Calculated properties

According to hybrid DFT (HSE06), the Sn–C complex (Sn_Si–C_Si) in low quartz (silica) (charge +1, spin 1/2, about C1 symmetry, nucleus: Si with 4 O at 1.60 to 1.67 Å, 1.67 Å from the atom with the most spin) (remark: the isotropic part lacks core polarization) has a smallest-magnitude principal value of the ²⁹Si hyperfine tensor of 37.0 MHz, an intermediate-magnitude principal value of the ²⁹Si hyperfine tensor of 39.6 MHz and a ²⁹Si principal hyperfine coupling constant of largest magnitude of 40.1 MHz.
At the hybrid DFT (HSE06) level, W in an interstitial position in silicon (charge +1, spin 1/2, about C3v symmetry, nucleus: Si with 4 Si at 2.36 to 2.47 Å and 1 W at 2.73 Å, 2.73 Å from the atom with the most spin, mean of 3 alike) (remark: sensitive to the k-mesh; the isotropic part lacks core polarization) shows a smallest-magnitude principal value of the ²⁹Si hyperfine tensor of 0.17 MHz, an intermediate-magnitude principal value of the ²⁹Si hyperfine tensor of -0.55 MHz and a ²⁹Si principal hyperfine coupling constant of largest magnitude of -31.1 MHz.
According to hybrid DFT (HSE06), the vacancy–Al complex (V_N–Al_Si) in sinoite (disilicon dinitride oxide) (charge -1, spin 1/2, about C1 symmetry, nucleus: Si with 1 O at 1.65 Å and 2 N at 1.74 to 1.76 Å, with the most spin) (remark: the isotropic part lacks core polarization) has a smallest-magnitude principal value of the ²⁹Si hyperfine tensor of -675 MHz, an intermediate-magnitude principal value of the ²⁹Si hyperfine tensor of -675 MHz and a ²⁹Si principal hyperfine coupling constant of largest magnitude of -786 MHz.
At the hybrid DFT (HSE06) level, the B–B complex (B_C–B_C) in 4H-silicon carbide (space group P63mc) (4H polytype, charge -1, spin 1/2, on the quasi-cubic site of C and the quasi-cubic site of C, about Cs symmetry, nucleus: Si with 3 C at 1.89 to 1.90 Å and 1 B at 1.92 Å, 1.92 Å from the atom with the most spin, mean of 2 alike) (remark: the isotropic part lacks core polarization) shows a smallest-magnitude principal value of the ²⁹Si hyperfine tensor of 12.7 MHz, an intermediate-magnitude principal value of the ²⁹Si hyperfine tensor of 13.3 MHz and a ²⁹Si principal hyperfine coupling constant of largest magnitude of 14.3 MHz.
According to hybrid DFT (HSE06), the C–Al complex (C_N–Al_Si) in beta-silicon nitride (charge +1, spin 1/2, on the N site with 3 Si at a mean 1.73 Å, about C1 symmetry, nucleus: Si with 3 N at 1.71 to 1.73 Å and 1 C at 1.93 Å, 1.93 Å from the atom with the most spin, the lower in isotropic coupling's size of 2 such) (remark: the isotropic part lacks core polarization) has a smallest-magnitude principal value of the ²⁹Si hyperfine tensor of 2.56 MHz, an intermediate-magnitude principal value of the ²⁹Si hyperfine tensor of 9.27 MHz and a ²⁹Si principal hyperfine coupling constant of largest magnitude of 10.3 MHz.
According to hybrid DFT (HSE06), a Ge self-interstitial in zincblende SiGe (space group F-43m) (an ordered alloy, charge +1, spin 1/2, about Cs symmetry, nucleus: Si with 4 Ge at 2.40 to 2.41 Å, 4.62 Å from the atom with the most spin) (remark: this charge is never the stable one; the isotropic part lacks core polarization) has a smallest-magnitude principal value of the ²⁹Si hyperfine tensor of -65.3 MHz, an intermediate-magnitude principal value of the ²⁹Si hyperfine tensor of -65.5 MHz and a ²⁹Si principal hyperfine coupling constant of largest magnitude of -75.0 MHz.